First-principles data

## near-interface O vacancy in Si2N2O/Si(001), 2-coordinated site (all Si) in amorphous Si2N2O, 2.3 Å away from interface 2
hybrid DFT (HSE06) results
remark: one site in one model; this method missed its lab check
isotropic Si-29 hyperfine coupling of the atom with the most spin (charge state +1): -993.0 MHz

## amorphous In-Zn-O with In:Zn = 1:3, O atom (bonded to 1 In and 3 Zn; 3.28 Å from the defect) (the lower in coupling of 2 such) at an O vacancy holding one H (charge -1; as H on metal; the missing O was bonded to 4 Zn; nearest metals Zn at 1.3 Å, Zn at 1.7 Å, Zn at 1.7 Å, Zn at 2.8 Å and In at 3.3 Å)
HSE06 on r2SCAN geometries results
remark: such values missed their lab check; a learned potential made the glass; it may ionize in a larger cell; metals trap two of the electrons, and in HSE06 such forms are almost never as stable as charge +1; includes a lasting rearrangement of the glass
quadrupole coupling C_Q of ¹⁷O: -3.12 MHz

## (N_O + F) near the a-SiO2/a-InGaZnO4 interface (model 2), within non-crystalline InGaZnO4, 1.5 Å from interface no. 1
hybrid DFT (HSE06) results
remark: one site in one model; a metastable level; the glass itself may hold the carrier; includes a wider rearrangement of the stack; this method missed its lab check
transition level above valence band of amorphous InGaZnO4 (+2/+1): 1.76 eV

## surface reaction CH3CH(O)CH2NCH* → CH3CH(O)CH2NC* + H* on the Ni-terminated δ-Ni2Si(100) surface (axes b < a < c)
rev-vdW-DF2 results
remark: not checked against measurements
reaction energy (each species adsorbed separately): 0.27 eV

## gaseous RuI2, name: ruthenium diiodide
ωB97X-D3(BJ) results
harmonic wavenumber (mode 1 of 4 in ascending order): 31 cm-1
harmonic wavenumber (mode 2 of 4 in ascending order): 31 cm-1
harmonic wavenumber (mode 3 of 4 in ascending order): 168 cm-1
harmonic wavenumber (mode 4 of 4 in ascending order): 292 cm-1

## dissociative electron ionisation of isolated CrO2Cl(NH2) (products: CrO2Cl, NH2⁺, 2 e⁻)
PBE0-D3(BJ)//ωB97X-D3(BJ) results
remark: not checked against measurements; the double hybrid and the other functionals disagree
thermochemical threshold energy at 0 K: 13.90 eV

## oxygen-deficient antipolar Pbca Hf0.5Zr0.5O2 with cation fractions of 6.25% Al and 6.25% Y compensated by vacancies at 3.12% of the oxygen positions, fully relaxed, single Hf14Zr14Al2Y2O62 SQS
DFT (LDA) results
remark: not checked against measurements
energy relative to the polar Pca21 phase: -17.5 meV per formula unit

## monoclinic ZrO2, magnesium dopant on a zirconium site, charge -1, spin 1/2, about C1 symmetry, nucleus: O with 2 Zr at 1.97 to 2.09 Å and 1 Mg at 2.02 Å, 2.81 Å from the atom with the most spin
PBEsol on HSE06 geometries results
remark: this charge is never the stable one
isotropic ¹⁷O hyperfine coupling a: -3.64 MHz
axial ¹⁷O hyperfine coupling b (A∥ = a + 2b): -6.78 MHz
quadrupole coupling eQVzz/h of ¹⁷O: 1.06 MHz
net spin on the atom (in its Voronoi cell): 0.043 electrons

## O(2×2)/Ru(0001) surface with hcp-site O at 1/4 ML coverage, surface Ru atom (bonded to 9 Ru, and to N of the adsorbate; 1.1 Å below the adsorbate-free surface's top heavy atom) beside intact adsorbed HNMe2, 0.99 nm⁻² coverage
PBEsol ΔSCF on r2SCAN+rVV10 geometries results
remark: its lab check passed, but had no case like this
core-level Ru 3d5/2 binding energy (from the Fermi level, calibrated to one measured line): 279.72 eV
core-level Ru 3d5/2 binding-energy shift (relative to the substrate's own line): -0.28 eV

## a-In–Ga–Zn–O with cation ratio In:Ga:Zn = 4:2:3, In atom (neighbours O at 2.06, 2.14, 2.20 and 2.21 Å; nearest metal Ga at 2.97 Å; 1.89 Å from the defect) with the most spin in its sphere at an O vacancy (charge +1; the missing O was bonded to 1 In and 2 Ga; nearest metals Ga at 1.8 Å, In at 1.9 Å, Ga at 2.9 Å, In at 3.0 Å and Zn at 3.3 Å)
DFT (r2SCAN) results
remark: a learned potential made the glass; this form is never the stable one in HSE06
net s spin on the atom (in its PAW sphere): 0.091 electrons
net p spin on the atom (in its PAW sphere): 0.073 electrons
net d spin on the atom (in its PAW sphere): 0.007 electrons

## NH/ScSi(010) adlayer (Sc/Si-terminated substrate, cell axes c < a < b), periodic surface cell of 1.16 square nanometres
rev-vdW-DF2 results
remark: not checked against measurements; the surface itself rearranges
mean formation energy per adsorbate (8.6 per nm², against NH3(g) and H2(g)): -0.62 eV
mean formation energy per adsorbate (10.3 per nm², against NH3(g) and H2(g)): -0.64 eV

## B-doped wurtzite GaN with B on 4.17% of cation sites, (0001) film, +2% epitaxial strain, one Ga46B2N48 SQS supercell, single-domain state
DFT (LDA) results
remark: the same calculation in r2SCAN+rVV10 missed its lab check
piezoelectric constant d33,f of a clamped film (along its normal): 2.69 pm/V

## amorphous In-Ga oxide (In:Ga = 2:1), Ga atom (neighbours O at 1.86, 1.89, 1.93, 1.94 and 2.30 Å; nearest metal Ga at 3.05 Å), defect-free, quenched sample 1
HSE06 ΔSCF on r2SCAN geometries results
remark: not checked against measurements; a learned potential made the glass
core-level Ga 2p binding-energy shift (relative to its element's mean in the defect-free film): -0.15 eV

## orthorhombic TiSi [Pnma], substitutional P (P_Ti) in the off-centre configuration
PBEsol + defect scattering theory results
remark: not checked against measurements; only the initial slope, as a whole at.% may add far less
residual resistivity in the dilute limit (averaged over directions): 41.6 μΩ cm per at.%

## gas-phase dissociative ionization e⁻ + ZrCl(OMe)2 → ZrCl(OMe) + OCH3⁺ (rearranged) + 2 e⁻
B2GP-PLYP-D3(BJ)//ωB97X-D3(BJ) results
remark: not checked against measurements; a ground state's spin is unsure
thermochemical threshold energy at 0 K: 12.49 eV

## O at an interstitial site in amorphous Ga-Zn oxide (Ga:Zn = 2:1 at. ratio), site with a peroxide configuration at q = 0, O–Ga and O–Zn bonds of 1.89 and 2.22 Å on one O and 1.86 and 2.05 Å on the other, respectively
hybrid DFT (HSE06) results
remark: a learned potential made the glass; not checked against measurements, and a related check on crystals missed; the RPA puts such levels lower in energy; one site in one model
transition level below conduction band (0/-2): 1.67 eV

## the gas-phase dissociative electron attachment e⁻ + CF3 → CF2⁻ + F
PBE0-D3(BJ)//ωB97X-D3(BJ) results
remark: not checked against measurements
thermochemical threshold energy at 0 K: 3.54 eV

## clean RuAl(110) surface, Si atom (bonded to 3 H and N) of intact adsorbed SiH3(NiPr2), 1.00 nm⁻² coverage
r2SCAN+rVV10 results
remark: at best metastable, as a reacted form is lower
shortest bond length Si-H: 1.48 Å
longest bond length Si-H: 1.49 Å
bond length Si-N: 1.73 Å
height above the adsorbate-free surface's top heavy atom: 4.1 Å

## magnesium substituting for zinc at the 180-degree domain wall on (10-10) in wurtzite ZnO, zigzag-type IDB*, defect charge state 0, defect coverage of one per 101 Å² of wall, planar wall displacement
HSE06 on r2SCAN+rVV10 geometries results
remark: not checked against measurements
barrier for the wall to step through the defect (easier direction): 1.487 eV
barrier for the wall to step through the defect (harder direction): 1.496 eV
highest overall climb for the wall to pass the defect (easier direction): 1.489 eV
highest overall climb for the wall to pass the defect (harder direction): 1.496 eV
barrier for the same area of wall without the defect: 1.474 eV

## ionizing electron–WCl3(NH2) collision in the gas phase that yields the WCl3 cation, a neutral NH2 fragment and 2 free electrons
B2GP-PLYP-D3(BJ)//ωB97X-D3(BJ) results
remark: not checked against measurements; a ground state's spin is unsure
thermochemical threshold energy at 0 K: 11.80 eV

## the gas-phase ion-pair formation e⁻ + (SiMe2OMe)2O → CH3OSi(CH3)2OSi(CH3)2OCH2⁺ (rearranged) + H⁻ + e⁻, parent molecule: 1,3-dimethoxytetramethyldisiloxane
r2SCAN-D4//ωB97X-D3(BJ) results
remark: not checked against measurements
thermochemical threshold energy at 0 K: 9.04 eV

## amorphous SiO2 with 4.1 OH per 100 Å² of surface, reaction O-H* + RuO4 → O-RuO3(OH)* at a full inhibitor layer of acetic acid (bound by AcOH + OH* → C2H3O2* + H2O; 3.4 per nm²), less one molecule per cell,, 1.45 nm² periodic slab model
optB88-vdW//r2SCAN+rVV10 results
remark: not checked against measurements; one patch of a glass that a learned potential made; the slab has a lower form
transition-state energy (relative to the separated reactants): 0.74 eV
activation barrier (from the adsorbed state): 1.30 eV
shift of the transition-state energy by the inhibitor (inhibited less uninhibited surface, each at its best site): 0.21 eV
reaction energy (from the separated reactants to the adsorbed products): 0.51 eV

## Si3N4(10-10) (β phase, NH2: 4.5 nm⁻², NH: 4.5 nm⁻²), C atom (in C3H9Si; bonded to 3 H and Si; one of 3 alike) of the adsorbed product of the step N-H* + SiMe3(NMe2) → N-SiMe3* + HNMe2, 0.76 nm⁻² coverage
HSE06 ΔSCF on r2SCAN+rVV10 geometries results
remark: not checked against measurements; the product may have lower forms
core-level C 1s binding-energy shift (relative to C bonded to 3 H and Si in gaseous SiMe3(NMe2)): -1.06 eV

## HF/H3PO4-induced Si–O scission in Si(OSiH3)2F-OSiH3 (a cluster mimicking SiO2) in aqueous medium, 3 additional explicit water molecules, 1 M preassociated etchant, alternative associative pathway, not the lowest path found
r2SCAN-D4/SMD//B3LYP-D4 results
remark: this method missed its lab check
Gibbs energy barrier at 25 °C (largest rise from the reactants or any minimum reached first): 57.4 kJ/mol